Simulation summary

the gas-phase ion-pair formation e⁻ + Cu(nacnac)(C2H4) → Cu(C2H4)⁻ (as loosely held pieces) + nacnac⁺ (rearranged) + e⁻, nacnac: N,N'-dimethyl-2,4-pentanediiminato; r2SCAN-D4//ωB97X-D3(BJ) (remark: not checked against measurements); 0 K thermochemical limit for the reaction: 8.59 eV
the gas-phase dissociative electron attachment e⁻ + MoCpH(CO) → MoH(CO) + Cp⁻; CCSD(T)//ωB97X-D3(BJ) (remark: not checked against measurements; some of this molecule's thresholds have a large triples correction); 0 K thermochemical limit for the reaction: 2.44 eV
the gas-phase dissociative ionization e⁻ + Mn(MeCp)(CO) → Mn(CO) + MeCp⁺ + 2 e⁻; CCSD(T)//ωB97X-D3(BJ) (remark: not checked against measurements; spin-contaminated; a ground state's spin is unsure; a ligand is only loosely held, with no true bond); 0 K thermochemical limit for the reaction: 11.01 eV
gas-phase dissociative electron attachment e⁻ + Y(NH2)(OEt)2 → Y(NH2)(OEt) + OEt⁻; ωB97M-V//ωB97X-D3(BJ) (remark: not checked against measurements); 0 K thermochemical limit for the reaction: 3.28 eV
gas-phase ion-pair formation e⁻ + Hf(EtCp) → Hf⁺ + EtCp⁻ + e⁻; CCSD(T)//ωB97X-D3(BJ) (remark: not checked against measurements; spin-contaminated; an atom's spin-orbit lowering may be too small); 0 K thermochemical limit for the reaction: 9.06 eV
gas-phase ion-pair formation e⁻ + Zr(NMe2)3(O2CH) → Zr(NMe2)3⁺ + O2CH⁻ + e⁻; ωB97M-V//ωB97X-D3(BJ) (remark: not checked against measurements); 0 K thermochemical limit for the reaction: 7.45 eV
gas-phase dissociative ionization e⁻ + Ti(NHtBu)(OMe)3 → Ti(OMe)3 + NHtBu⁺ (rearranged) + 2 e⁻; ωB97M-V//ωB97X-D3(BJ) (remark: not checked against measurements); 0 K thermochemical limit for the reaction: 8.06 eV
gas-phase dissociative ionization e⁻ + Ir(NMe2)2 → Ir(NMe2) + NMe2⁺ (rearranged) + 2 e⁻; ωB97M-V//ωB97X-D3(BJ) (remark: not checked against measurements); 0 K thermochemical limit for the reaction: 9.05 eV
gas-phase ion-pair formation e⁻ + NbF4(OtBu) → NbF4⁻ + OtBu⁺ (rearranged) + e⁻; B2GP-PLYP-D3(BJ)//ωB97X-D3(BJ) (remark: not checked against measurements); 0 K thermochemical limit for the reaction: 8.53 eV
gas-phase ion-pair formation e⁻ + Zr(OMe)4(SMe2) → Zr(OMe)3(SMe2)⁺ + OCH3⁻ + e⁻; B2GP-PLYP-D3(BJ)//ωB97X-D3(BJ) (remark: not checked against measurements); 0 K thermochemical limit for the reaction: 7.62 eV
gas-phase reaction e + Fe(CO)₄(N₂) → CO⁺ + Fe(CO)₃(N₂) + 2e; r2SCAN-D4//ωB97X-D3(BJ) (remark: the double hybrid and the other functionals disagree); 0 K thermochemical limit for the reaction: 15.35 eV
gas-phase DI process e⁻ + WF₅(NiPr₂) → 2e⁻ + WF₅⁺ + NiPr₂; r2SCAN-D4//ωB97X-D3(BJ) (remark: not checked against measurements); 0 K thermochemical limit for the reaction: 11.87 eV
gas-phase dissociative electron attachment e⁻ + Mo(CO)(PMe3) → Mo(PMe3)⁻ (as loosely held pieces) + CO; B2GP-PLYP-D3(BJ)//ωB97X-D3(BJ) (remark: not checked against measurements; spin-contaminated); 0 K thermochemical limit for the reaction: 1.71 eV
the gas-phase ion-pair formation e⁻ + GaCl3(OMe2) → GaCl2(OMe2)⁺ + Cl⁻ + e⁻; CCSD(T)//ωB97X-D3(BJ) (remark: not checked against measurements); 0 K thermochemical limit for the reaction: 7.48 eV
gas-phase dissociative ionization e⁻ + SiMe3(CH2tBu) → SiMe3 + CH2tBu⁺ (rearranged) + 2 e⁻; CCSD(T)//ωB97X-D3(BJ) (remark: not checked against measurements); 0 K thermochemical limit for the reaction: 10.39 eV
the gas-phase ion-pair formation e⁻ + MoCl5(OSiMe3) → MoCl5⁻ + OSiMe3⁺ (rearranged) + e⁻; PBE0-D3(BJ)//ωB97X-D3(BJ) (remark: not checked against measurements); 0 K thermochemical limit for the reaction: 4.44 eV
gas-phase dissociative electron attachment e⁻ + P(NHMe)3 → P(NHMe)2 + NHMe⁻; CCSD(T)//ωB97X-D3(BJ) (remark: not checked against measurements); 0 K thermochemical limit for the reaction: 2.87 eV
the gas-phase ion-pair formation e⁻ + SnF(hmds) → SnF⁻ + hmds⁺ (rearranged) + e⁻, hmds: bis(trimethylsilyl)amido; B2GP-PLYP-D3(BJ)//ωB97X-D3(BJ) (remark: not checked against measurements); 0 K thermochemical limit for the reaction: 8.25 eV
gas-phase dissociative ionization e⁻ + InMe2(NMe3) → InMe2⁺ + NMe3 + 2 e⁻; CCSD(T)//ωB97X-D3(BJ) (remark: not checked against measurements); 0 K thermochemical limit for the reaction: 6.61 eV
the gas-phase ion-pair formation e⁻ + MgCp(SiMe3) → MgCp⁻ + SiMe3⁺ + e⁻; r2SCAN-D4//ωB97X-D3(BJ) (remark: not checked against measurements); 0 K thermochemical limit for the reaction: 7.78 eV
gas-phase dissociative electron attachment e⁻ + AsH(OiPr)2 → As(OiPr)2⁻ + H; ωB97M-V//ωB97X-D3(BJ) (remark: not checked against measurements); 0 K thermochemical limit for the reaction: 1.85 eV
F⁻ + WF₄(NiPr₂)⁺ ion-pair channel of gas-phase WF₅(NiPr₂) under electron impact; ωB97M-V//ωB97X-D3(BJ) (remark: not checked against measurements); 0 K thermochemical limit for the reaction: 8.42 eV
dissociative electron attachment to gas-phase HfCl₃(NCO) yielding HfCl₂(NCO)⁻ + Cl; CCSD(T)//ωB97X-D3(BJ) (remark: not checked against measurements); 0 K thermochemical limit for the reaction: 3.75 eV
gas-phase dissociative electron attachment e⁻ + WCl5(thf) → WCl4(thf)⁻ + Cl, thf: tetrahydrofuran; r2SCAN-D4//ωB97X-D3(BJ) (remark: not checked against measurements); 0 K thermochemical limit for the reaction: 1.34 eV